Computed values

formula; space group; functional; formation energy [eV atom⁻¹]
SbTe2; C2/m, #12; HSE06; 0.0
Ta2AlC; R-3m; LDA; -0.5
AgYS2; I41/amd, #141; GGA-PBEsol; -1.3
Al7P4Sb3; R3m, #160; r²SCAN; -0.5
CsInRuH6; P312; r²SCAN; -0.2
TiNiAl2; P4/mmm, #123; GGA-PBEsol; -0.5
NiPd3In8; Pm-3m, #221; r²SCAN; -0.4
ScSeCl; F-43m, #216; GGA-PBEsol; -1.6